DFT results

According to r²SCAN+U, FeNi₂O₆Sb (R3, rhombohedral) has a maximum longitudinal piezoelectric strain coefficient of 3.1 pC/N, a maximum longitudinal piezoelectric stress coefficient of 0.63 C/m2, a largest thin-film transverse piezoelectric coefficient e31,f of 0.55 C/m2, a hydrostatic piezoelectric charge coefficient of 0.8 pC/N, a minimum principal strain per unit electric field along the polar axis of 0.19 pC/N and a maximum shear-mode piezoelectric charge coefficient of 6.2 pC/N.